Computed values

Task: estimate the r²SCAN result for MnEuO₂ (P4/mmm).
Answer: net magnetization 0.8 μB/atom

Task: estimate the r²SCAN result for SnIn₂MgSb₄ (I-42m).
Answer: net magnetization 0.0 μB/atom

Task: estimate the r²SCAN result for Mn₄LiN₅ (I4/m).
Answer: net magnetization 0.0 μB/atom

Task: estimate the r²SCAN result for FeTcMoB₂ (Cmmm).
Answer: net magnetization 0.0 μB/atom

Task: estimate the HSE06 result for BeCu₂SiS₄ (I-42m).
Answer: net magnetization 0.0 μB/atom

Task: estimate the r2SCAN+D4 result for P₅O₁₀Cl₃ (Cm).
Answer: net magnetization 0.0 μB/atom

Q: What does r²SCAN give for IrAu₄O₄ (C2/m)?
A: The net magnetization is 0.0 μB/atom.

Q: What does r²SCAN give for K2BaTa2O7 (I4/mmm)?
A: The net magnetization is 0.0 μB/atom.

Q: What does r²SCAN give for AgMg₂LiC₆ (P-1)?
A: The net magnetization is 0.0 μB/atom.

Q: What does PBE give for orthorhombic TlCl?
A: The net magnetization is 0.0 μB/atom.

Q: What does r²SCAN give for MgBr₂O₆ (P-3)?
A: The net magnetization is 0.0 μB/atom.

Task: estimate the r²SCAN result for NiLi₇ (Fm-3m).
Answer: net magnetization 0.0 μB/atom

Task: estimate the PBE result for Sr₂NCl (R-3m).
Answer: net magnetization 0.0 μB/atom

Q: What does r2SCAN+rVV10 give for Fr₄Sb₂S₅ (C2)?
A: The net magnetization is 0.0 μB/atom.

Q: What does PBE0 give for SrTiF6 (R-3)?
A: The net magnetization is 0.0 μB/atom.

Task: estimate the r2SCAN+rVV10 result for Sr(ClO4)2 (Fddd).
Answer: net magnetization 0.0 μB/atom